MgHfIrIn (F-43m, cubic) / r²SCAN+rVV10 / V/N: 17.5 Å3/atom
Cd3Mg2S3Se2 (R3m) / DFT-PBEsol (remark: doubtful) / average lattice thermal conductivity at room temperature: 8.133 W/mK / κL,c(300 K): 6.120 W/mK / isotropic average of the lattice thermal conductivity tensor at room temperature in the absence of isotopic disorder: 8.363 W/mK
Ti2RhC (P6_3/mmc, hexagonal) / OFR2 / mean density of states in a window of roughly ±0.2 eV centred on EF: 0.506 states/eV per atom
lithium hexahydridoplatinate(IV) (Li2PtH6) (Fm-3m, cubic) / DFT-r2SCAN / ε(0): 12.3